Computed values

Formula  Symmetry  Case  Functional  Net magnetic moment [μB/atom]
Cu1 Gd1 O1 Se1  P4/nmm  -  HSE  1.75
CoV  Pm-3m  (110) surface, 8.1 Å film  optB88-vdW  0.50